Calculated properties

Calculations on a Ti atom (in Cl3Ti; bonded to 3 Cl, and to N and Ti of the surface) of the adsorbed product of the step TiCl4 → TiCl3* + Cl* on clean (100) surface of TiN (adsorption density 0.86 nm⁻²) with PBEsol ΔSCF on r2SCAN+rVV10 geometries (remark: its lab check passed, but had no case like this; not fully relaxed in its magnetic state; the product may have lower forms; less sure for a transition metal in a compound) yield a Ti 2p3/2 core-level shift with respect to the substrate line of -0.51 eV.